compound; symmetry; case; method; remark; calculated electronic band gap [eV]
PtNiAgAl3; P3m1; (11-20) surface, 4.3 Å film; hybrid DFT (HSE06); -; 0.00
(110) V3W5 surface; #123; slab thickness = 8.7 Å; hybrid DFT (HSE06); -; 0.00
Bi3SbP4S4; P1; -; N12-SX; -; 1.56
Au2CuSn3; Cmcm; (010) surface, 11.2 Å film; r²SCAN+SOC; -; 0.00
NbSe8Ta3; #164; -; BEEF-vdW; -; 0.00
SrPdIn4; P21/m; (100) surface, 13.2 Å film; hybrid DFT (HSE06); -; 0.00
Se4TiZr; #10; -; OFR2; -; 0.00
Co3Pd; I4/mmm; (100) surface, 3.6 Å film; HISS; -; 0.00
HfPtS3Se; Pm; -; HSE06+D3; -; 1.53
BaGa3; #194; -; DFT (r2SCAN); -; 0.00
ZrFeSb; P63mc; (11-20) surface, 10.8 Å film; r²SCAN+rVV10; -; 0.00
(110) TiV5 surface; #12; slab thickness = 14.5 Å; hybrid DFT (HSE06); -; 0.00
Y4AgAl3; P4/mmm; (110) surface, 5.0 Å film; r²SCAN+SOC; -; 0.00
(100) GeV5 surface; #65; slab thickness = 4.1 Å; hybrid DFT (HSE06); -; 0.00
PdAg8; I4/mmm; (110) surface, 12.1 Å film; HISS; -; 0.00
(010) Cd2Pb2S3Te surface; #8; slab thickness = 10.2 Å; DFT-PBEsol; doubtful: the cells may differ in a second way, such as a distortion that only some of them made, so their differences needn't come from the stated change; 0.97
(101) Al3Ru2Zn surface; #123; slab thickness = 11.7 Å; hybrid DFT (HSE06); -; 0.00
Ru7Ta6; #166; -; HISS; -; 0.00
BC3Ga4Zr8; #166; -; DFT-PBEsol; -; 0.00
(10-10) Bi2Sr6Zn surface; #189; slab thickness = 15.3 Å; HSE12; -; 0.00
Zr2TiAl; Fm-3m; (110) surface, 9.5 Å film; DFT-PBEsol; -; 0.00
Ca2O4V; #55; -; hybrid DFT (HSE06); -; 3.17
(001) Ge3PdSc3 surface; #12; slab thickness = 12.3 Å; DFT-PBEsol; -; 0.00
CdMgSSe; #156; -; hybrid DFT (HSE06); -; 2.74